Task: estimate the r²SCAN+rVV10 result for Pb2Zr6N5 [R-3m].
Answer: total magnetic moment per atom 0.00 μB/atom

Task: estimate the r²SCAN+rVV10 result for Sr5N3 [Cmcm] (remark: the magnetic order is undecided).
Answer: total magnetic moment per atom 0.09 μB/atom

Task: estimate the r2SCAN result for K27NaLi4Si32 [R3].
Answer: total magnetic moment per atom 0.00 μB/atom

Task: estimate the r2SCAN result for CaY4AgAlBi [P4/mbm].
Answer: total magnetic moment per atom 0.00 μB/atom